Formula & Space group & Case & Functional & Remark & Result \\
\hline
zinc blende GaAs & F-43m & V$_\text{As}$–C$_\text{As}$ pair, charge +1, spin 1/2, about Cs symmetry, nucleus: Ga with 3 As at 2.41 Å, 4.27 Å from the atom with the most spin, mean of 2 alike & r²SCAN on HSE06 geometries & this charge is never the stable one & site spin magnetisation (Voronoi-cell integration) 0.121 electrons \\
o-phase Hf$_{0.5}$Zr$_{0.5}$O$_2$ MIM stack (TiN(111) electrodes, O excess of 5.6 atoms nm⁻²) & - & added Al atom (bonded to 4 O at 1.78 to 1.82 Å; 3.1 Å into the orthorhombic Hf0.5Zr0.5O2 from the electrode's outer plane that the polarization points away from) at Al on Zr's site (3.1 Å into the orthorhombic Hf0.5Zr0.5O2 from the electrode's outer plane that the polarization points away from) in a stack & PBEsol ΔSCF on r²SCAN geometries & atoms' shifts narrowly missed their lab check; one small model of the interface; the oxide has a head-to-head domain wall; the oxide's binding energies are probably too high & Al 2p core-electron binding energy (CEBE) from the Fermi level, with one-line calibration to experiment 75.19 eV \\
bulk Ni & Fm-3m & etch reaction Ni(s) + PF3(g) → Ni(PF3)(g) & r²SCAN+rVV10 & - & overall ΔE per removed atom 3.09 eV \\
ScAl7N8 & Cm & interstitial Li, an ordered alloy, with the pure elements as reservoirs & HSE06 & a lower state may be missing; not checked against measurements & defect formation enthalpy with the Fermi energy at midgap 0.58 eV; defect charge state q (E$_F$ at midgap) 1 e; E$_f$(q = +1, E$_F$ = E$_{VBM}$) -2.10 eV; E$_f$(q = 0, E$_F$ = E$_{VBM}$) 3.02 eV \\